Formula  Space group  Case  Theory  Total energy per atom referenced to zero strain [meV/atom]  Mean in-plane normal stress in the tension-positive convention [GPa]
monoclinic IrTe2  C2/m  (001) in-plane biaxial strain of +2%  PET-MAD-S 1.6 (machine-learned potential)  9.949  3.220